| Compound | Symmetry | System | Theory | Remark | Largest single-site spin moment (m_max) [Bohr magnetons] |
|---|---|---|---|---|---|
| HfZrWMo3 | R3m, rhombohedral | iron on the molybdenum site, on 1 of 12 sublattice sites | RPBE | doubtful | 1.257 |